Calculated properties

ωB97X-D3(BJ) gives the transition state of the gas-phase ligand exchange NbCl5 + GeH4 → NbHCl4 + GeH3Cl (singlet path) a Ge-Cl distance (forming bond) of 2.46 Å and a Ge-Cl Mayer bond order (forming bond) of 0.49.